Computed values

Within HSE06, the (11-20) facet of SrCaAu₂Ga₂ (P-3m1) (6.8 Å film) is found to have a computed band gap of 0.00 eV.
Within HSE06, the (010) facet of Sc₄STe₅ (C2/m) (7.8 Å film) (remark: doubtful: it includes the strain energy of another functional's geometry) is found to have a specific surface energy of 0.49 J/m².
Within HISS, MnCo2Sn (Fm-3m) (remark: doubtful: the run may have ended in a false, metastable or unconverged electronic or spin state) is found to have a near-Fermi-level density of states (DOS, window half-width ≈ 0.4 eV) of 0.338 states/eV per atom, a DOS spin polarization near EF of -49.17 % and a highest spin magnetic moment among all atomic sites of 4.332 Bohr magnetons. In experiments on it, the ordered moment is 4 μB (L2_1, for Mn).
HfCrN (P4/nmm) was studied in HSE06, where its near-Fermi-level density of states (DOS, window half-width ≈ 0.4 eV) equals 0.335 states/eV per atom.
Within PBEsol, Na₂BeGeCl₆ (R3) is found to have a cell volume per atom of 24.7 A^3/atom.
Within PBEsol, the (110) facet of Sc₄NbCo₅ (P4/mmm) (8.7 Å film) is found to have an electron work function of 3.94 eV.
Within r²SCAN, Sn substituting for Al (5-fold site) in Ba2In5Al3 (C222) (1 in 9) is found to have a near-Fermi-level density of states (DOS, window half-width ≈ 0.4 eV) of 0.280 states/eV per atom.
Substitutional tellurium on the selenium site in Co₂AuSe₄ (I4₁/amd) (1 in 16) was studied in optB88-vdW, where its near-Fermi-level density of states (DOS, window half-width ≈ 0.4 eV) equals 0.445 states/eV per atom.
The (110) facet of RbK₄F₅ (C2/m) (10.8 Å film) was studied in HISS (remark: doubtful: it includes the strain energy of another functional's geometry), where its specific surface energy equals 0.46 J/m².
Within r²SCAN, the (101) surface of NbMo4 (I4/m) (8.6 Å film) is found to have a specific surface energy of 3.23 J/m².
Within r²SCAN, the (001) facet of V₂Mo₅ (C2/m) (6.8 Å film) is found to have a specific surface energy of 3.48 J/m².
The (100) surface of Sr2Pt2Al3 (C2/m) (9.7 Å film) was studied in r2SCAN+SOC, where its near-Fermi-level density of states (DOS, window half-width ≈ 0.2 eV) equals 0.476 states/eV per atom.
Within PET-OMat-S (machine-learned potential), Pt₅Cu₇ (C2/m) is found to have a ΔEf of -0.12 eV/atom.
Substitutional zinc on the gallium site (site 1 of 3) in Ga₃Al₃AsSb₅ (Pm) (1 in 6) was studied in HSE06 (remark: doubtful: it includes the strain energy of another functional's geometry), where its substitution energy equals 0.70 eV.
Within PET-MAD-S 1.6 (machine-learned potential), Sc₃GaN₄ (C2/m) is found to have a cell volume per atom of 10.9 A^3/atom.
Within PET-MAD-S 1.6+D3(BJ) (machine-learned potential), Fr₃KBr₂Cl₂ (Cmmm) is found to have a cell volume per atom of 43.6 A^3/atom.
Co substituting for Si in FeSi2 (P4/mmm) (1 in 16) was studied in HSE06, where its near-Fermi-level density of states (DOS, window half-width ≈ 0.4 eV) equals 0.162 states/eV per atom, its DOS spin polarization near EF equals 0.17 %, its net μ_spin per cell equals 1.196 Bohr magnetons and its highest spin magnetic moment among all atomic sites equals 1.648 Bohr magnetons.
Ni₅Cu₂Au₂ (Immm) was studied in BEEF-vdW, where its net magnetic moment μ equals 0.19 μ_B/atom.
Substitutional tin on the aluminum site (next to 6 Al, 3 Ta and 3 Ti) in Ti₃Ta₂Al₂C₃ (R3m) (1 in 8) was studied in PBEsol, where its substitution energy equals -0.02 eV.
Pb₅S₃SeTe (Imm2) was studied in LDA, where its computed band gap equals 0.15 eV.
Within MACE-MPA-0 (machine-learned potential), a neutral platinum-on-zirconium antisite in MgZr₂Pt₂ (P4/mbm) (30-atom cell, from the pure elements) is found to have a formation enthalpy of 1.19 eV.
Within PET-OMat-S (machine-learned potential), neutral interstitial hydrogen in HfNiAl₅ (P4/mmm) (28-atom cell, from the pure elements) is found to have a formation enthalpy of 0.29 eV.
A 2D form of Bi₃InSb₂Te₉ was studied in HSE06 (remark: doubtful), where its conduction band minimum below the vacuum level equals 4.44 eV.
Within LDA, the (11-20) facet of Ge₅SSe₃Te (R3m) (4.0 Å film) is found to have a computed band gap of 0.92 eV.
The (110) facet of Fe₃Co₂Pt₄Ni (Pmm2) (4.3 Å film) was studied in PBEsol, where its net magnetic moment μ equals 1.54 μ_B/atom.
Within r²SCAN, a neutral vacancy on the hafnium sublattice (8-fold site) in Hf₄MoPd₃ (P4/mmm) (32-atom cell) is found to have an avg. 1NN radial relaxation around the defect (+ outward, − inward) of 0.123 Å and a greatest distance moved by any host atom of 0.445 Å.
Within r2SCAN+SOC, the (101) facet of HfTa₅Mo₄ (P4/mmm) (6.3 Å film) is found to have a near-Fermi-level density of states (DOS, window half-width ≈ 0.2 eV) of 1.089 states/eV per atom.
Within MS0, ScZrN2 (P4/mmm) is found to have a near-Fermi-level density of states (DOS, window half-width ≈ 0.4 eV) of 0.212 states/eV per atom.
Within PET-OMat-S (machine-learned potential), a neutral As-on-P antisite (next to 4 In) in In5Al3P3As5 (Pm) (32-atom cell, from the pure elements) is found to have a formation enthalpy of 0.12 eV.
Ba₂P (Fd-3m) was studied in PBEsol, where its cell volume per atom equals 46.9 A^3/atom.
Within PBEsol, substitutional cobalt on the palladium site in CaPdSi (P2₁/c) (1 in 8) is found to have a substitution energy of 1.14 eV.
Se substituting for In in wurtzite InN (P63mc) (1 in 24) was studied in HSE06, where its substitution energy equals 4.77 eV.